Calculated properties

triclinic Ni2PtPdFe3 (P-1) / DFT-HSE06 (remark: doubtful: it includes the strain energy of another functional's geometry) / mixing enthalpy with respect to C2/m Fe3Pt2Ni2 and C2/m Fe3Pd2Ni2: -2.81 meV/atom